Task: estimate the DFT-HSE06 result for the point defect P_Po in Pb₂Bi₂S₃Po₂ (P3̄m1, #164) (1 of 8 replaced) (remark: doubtful: it includes the strain energy of another functional's geometry).
Answer: substitution energy E_sub 1.56 eV

Task: estimate the WC result for the point defect Cl_Se in Cu₂ZnSnSe₄ (I4̄2m, #121) (1 of 16 replaced) (remark: doubtful: it includes the strain energy of another functional's geometry).
Answer: substitution energy E_sub -0.30 eV

Task: estimate the DFT-r2SCAN result for the point defect Si_Ge in Hf₄GeC₂Bi (P6̄m2, #187) (1 of 4 replaced).
Answer: substitution energy E_sub 0.23 eV

Q: What does MACE-MPA-0 (machine-learned potential) give for the point defect Sc_Cd in CdAs₂ (I4₁22, #98) (1 of 8 replaced)?
A: The substitution energy E_sub is -1.17 eV.

Task: estimate the PET-OMat-S (machine-learned potential) result for Ti substituting for Ta in TaMn2Ga (Fm-3m) (1 in 8).
Answer: substitution energy E_sub -0.33 eV

Task: estimate the PBEsol+D3(BJ) result for the point defect Se_Br in Cs₄Cl₃Br (Pm3̄m, #221) (1 of 4 replaced) (remark: doubtful: it includes the strain energy of another functional's geometry).
Answer: substitution energy E_sub 3.49 eV

Task: estimate the DFT-HSE06 result for the point defect Cd_Pd (site 6 of 7) in Pd₁₃B₂ (P1̄, #2) (1 of 26 replaced).
Answer: substitution energy E_sub -0.78 eV

Q: What does DFT (LDA) give for the point defect Te_Br in zinc blende LiBr (1 of 27 replaced) (remark: doubtful: it includes the strain energy of another functional's geometry)?
A: The substitution energy E_sub is 3.83 eV.

Q: What does MACE-MPA-0 (machine-learned potential) give for the point defect Zn_Ni in LaNi₂Al₅ (Immm, #71) (1 of 8 replaced)?
A: The substitution energy E_sub is 1.40 eV.

Q: What does DFT-PBEsol give for S substituting for Cl in Fr2PtCl6 (Fm-3m) (1 in 24) (remark: doubtful: the cell isn't fully relaxed)?
A: The substitution energy E_sub is 2.30 eV.

Q: What does N12 give for the point defect Pb_Na (site 3 of 3) in Na₃InCl₆ (R3, #146) (1 of 9 replaced) (remark: doubtful: it includes the strain energy of another functional's geometry)?
A: The substitution energy E_sub is 2.59 eV.

Q: What does optB88-vdW give for the point defect Hf_Bi in tetradymite-type Bi₂Te₂Se (R3̄m, #166) (1 of 14 replaced) (remark: doubtful: it includes the strain energy of another functional's geometry)?
A: The substitution energy E_sub is -1.77 eV.